Computed values

Within N12, La9Co2NiBi3 (P-3m1) is found to have a density of states within about 0.4 eV of the Fermi level of 1.129 states/eV per atom.

Within HSE06, Li at the Zn position (next to 4 Ta and 8 Zn) in TaCuZn2 (P4mm) (1 of 16 replaced) is found to have a density of states within about 0.4 eV of the Fermi level of 0.340 states/eV per atom.

Within PBEsol, Y5PtS4 (I4/mmm) is found to have a density of states within about 0.4 eV of the Fermi level of 0.506 states/eV per atom.

Neutral He at an interstitial site in Cr2Rh3 (I4/mmm) (25-atom supercell) was studied in PBEsol, where its density of states within about 0.4 eV of the Fermi level equals 0.998 states/eV per atom.

Within r2SCAN, Cu5AsSe6 (C2/m) is found to have a density of states within about 0.4 eV of the Fermi level of 0.470 states/eV per atom.

A neutral Pt vacancy defect (4-fold site) in YPt2Ge2 (P4/nmm) (30-atom supercell) was studied in r2SCAN, where its density of states within about 0.4 eV of the Fermi level equals 0.446 states/eV per atom.

Within mBEEF, Ti at the Zr position in Zr2Pd9Zn (P4/mmm) (1 of 4 replaced) is found to have a density of states within about 0.4 eV of the Fermi level of 0.512 states/eV per atom.

Within MS-PBEl, Mo15SiSb11 (Cm) is found to have a density of states within about 0.4 eV of the Fermi level of 0.560 states/eV per atom.

A neutral Si vacancy defect in Ru5Si3 (P63/mcm) (32-atom supercell) was studied in r2SCAN, where its density of states within about 0.4 eV of the Fermi level equals 0.679 states/eV per atom.

Zr7Te (Fm-3m) was studied in HSE06, where its density of states within about 0.4 eV of the Fermi level equals 0.945 states/eV per atom.

Within r2SCAN, Pd at the Ni position in La4Pt3Ni (Pmm2) (1 of 4 replaced) is found to have a density of states within about 0.4 eV of the Fermi level of 0.728 states/eV per atom.

Mo7Ag (P4/mmm) was studied in HSE12s, where its density of states within about 0.4 eV of the Fermi level equals 0.673 states/eV per atom.

Within r2SCAN+SOC, As at the P position in Ta4CoP (I422) (1 of 4 replaced) is found to have a density of states within about 0.4 eV of the Fermi level of 0.566 states/eV per atom.

Within HSE06, Ga at the In position in Sc3Ni8In (R3m) (1 of 4 replaced) is found to have a density of states within about 0.4 eV of the Fermi level of 0.553 states/eV per atom.

Within PBEsol, Au substituting for Pd (next to 4 La and 8 Pd) in LaPd6Bi (P4/mmm) (1 in 24) is found to have a density of states within about 0.4 eV of the Fermi level of 0.344 states/eV per atom.

PtAuAg2 (Pmm2) was studied in HSEsol, where its density of states within about 0.4 eV of the Fermi level equals 0.267 states/eV per atom.

Y2Sc2CdIn11 (I4mm) (middle pair) was studied in HSE06, where its density of states within about 0.4 eV of the Fermi level equals 0.366 states/eV per atom.

A neutral Ru vacancy defect (site 2 of 3) in CrRu5Si4 (P4/mmm) (40-atom supercell) was studied in PBEsol (remark: not the ground state), where its density of states within about 0.4 eV of the Fermi level equals 0.468 states/eV per atom, its spin polarisation near the Fermi level equals 25.72 %, its net spin moment of the cell equals 7.418 μB and its largest spin moment on one atom equals 1.846 μB.

Within HISS, a neutral Rh antisite on the La site in La2Rh3Au (R-3m) (24-atom supercell) is found to have a density of states within about 0.4 eV of the Fermi level of 0.489 states/eV per atom.

Within r2SCAN, La at the Ba position in BaPdNiZn (R3m) (1 of 8 replaced) is found to have a density of states within about 0.4 eV of the Fermi level of 0.525 states/eV per atom.

Within r2SCAN, Au3Sn3BiSb2 (P1) is found to have a density of states within about 0.4 eV of the Fermi level of 0.413 states/eV per atom and an energy of mixing from AuSnSb and AuSnBi in the R3 structure of -1.682 meV/atom.

Ge at the Fe position in L12-ordered Fe3Pt (1 of 24 replaced) was studied in r2SCAN (remark: doubtful: the cells may differ in a second way, such as a distortion that only some of them made, so their differences needn't come from the stated change), where its density of states within about 0.4 eV of the Fermi level equals 0.705 states/eV per atom, its spin polarisation near the Fermi level equals -67.94 %, its net spin moment of the cell equals 70.58 μB and its largest spin moment on one atom equals 3.186 μB.

Within optB88-vdW, a neutral Ir antisite on the Ru site in MgRuIrGe (F-43m) (32-atom supercell) is found to have a density of states within about 0.4 eV of the Fermi level of 0.359 states/eV per atom.

Within r2SCAN+SOC, Mg2Ga5 (I4/mmm) is found to have a density of states within about 0.4 eV of the Fermi level of 0.228 states/eV per atom.